Calculated properties

crystal & space group & theory & net magnetization [μ_B/atom] \\
\hline
rhombohedral boron nitride & - & DFT (r2SCAN) & 0.00 \\
tetragonal Nb3W & P4/mmm, #123 & DFT (r2SCAN) & 0.00 \\